{"compound": "Pt₂Sn₂HfS₁₀", "space_group": "P3m1", "system": "substitutional Sb impurity at the Sn site (site 1 of 2), 1 in every 6 substituted", "method": "PET-MAD-S 1.6 (machine-learned potential)", "remark": "doubtful: it includes the strain energy of another functional's geometry", "ΔE_sub [eV]": 1.17}
{"compound": "chalcopyrite AlAgSe₂", "system": "substitutional Ru impurity at the Ag site, 1 in every 10 substituted", "method": "DFT (r2SCAN)", "cell spin magnetic moment [Bohr magnetons]": 3, "largest single-site spin moment (m_max) [Bohr magnetons]": 2.201}